Task: estimate the MACE-MPA-0 (machine-learned potential) result for SnSi2O6 (Ima2, #46).
Answer: formation energy per atom -2.46 eV/atom

Q: What does LDA give for Pd3Ga (Pm-3m, #221)?
A: The wavenumber of the lowest-lying optical phonon at the Brillouin zone centre (negative if imaginary) is 121.2 cm-1.

Q: What does PBEsol give for Au2AlGaS4 (I-4, #82)?
A: The direction-averaged hole mass mh (harmonic mean) is 0.194 m₀.

Q: What does r2SCAN give for Y2Co3RuP4 (C222, #21)?
A: The net magnetization is 0.21 μ_B/atom.

Q: What does PBEsol give for HfNb3Ti2N6 (P3m1, #156) (at the lattice parameters of HfNb3V2N6)?
A: The density of states within about 0.4 eV of the Fermi energy is 0.338 states/eV per atom.

Q: What does MACE-MPA-0 (machine-learned potential) give for Zr3Si3N8 (R-3m)?
A: The volume per atom is 11.2 Å3/atom.

Task: estimate the r²SCAN+rVV10 result for FeCo2PtN (P4/mmm).
Answer: formation energy per atom -0.18 eV/atom

Q: What does r2SCAN give for half-Heusler lithium zinc arsenide (F-43m, #216)?
A: The average κL at 300 K is 6.663 W/(m K) and the mean phonon thermal conductivity κph at 300 K, excluding phonon-isotope scattering is 6.907 W/(m K).

Task: estimate the optB88-vdW result for TaNi (P4/mmm, #123).
Answer: (ρλ)_ab 5.779 10⁻¹⁶ Ω m² and out-of-plane (c-axis) ρλ product 6.426 10⁻¹⁶ Ω m²

Q: What does B1WC give for GaPS2Se2 (C2, #5)?
A: The calculated bandgap energy is 2.89 eV.

Experiment gives LaNbO4 (C2/c) a refractive index of 2.105 (at 589 nm, middle principal value).
Task: estimate the r2SCAN result for lanthanum niobate (Cmc21, #36).
Answer: wavenumber of the lowest-lying optical phonon at the Brillouin zone centre (negative if imaginary) 20.19 cm-1, mean high-frequency relative permittivity 5.006 and direction-averaged n(0) 2.237

Q: What does PBEsol give for In4P2AsSb (P3m1) (-1% biaxial strain in the (0001) plane)?
A: The E_strain is 2.071 meV atom⁻¹ and the average of the two in-plane principal stresses (tension taken as positive) is -1.193 GPa.

Q: What does HSE12+SOC give for CaMgScWO6 (Cm)?
A: The density of states within about 0.4 eV of the Fermi energy is 0.197 states/eV per atom and the ΔE_mix vs. C2/m Ca2ScWO6 and C2/m Mg2ScWO6 is 14.72 meV atom⁻¹.

Q: What does r2SCAN give for Ta2AgF12 (P-1, #2)?
A: The density of states within about 0.4 eV of the Fermi energy is 0.195 states/eV per atom.

Q: What does EAM (force field) give for Ti4Al3 (P6/mmm, #191) (remark: doubtful: it relaxed to a cell whose proportions differ from the given one's by over 8%)?
A: The volume per atom is 17.5 Å3/atom.

Task: estimate the PET-MAD-S 1.6 (machine-learned potential) result for V7Cr (I4/mmm, #139) (+3% (001) biaxial strain, out-of-plane dimension fixed).
Answer: wavenumber of the lowest-lying optical phonon at the Brillouin zone centre (negative if imaginary) 145.5 cm-1